a constant relaxation time in r2SCAN with spin-orbit coupling gives LaCoAl$_4$ (space group Pmma) (temperature: 300) an undoped Seebeck coefficient at 300 K of -5 uV/K.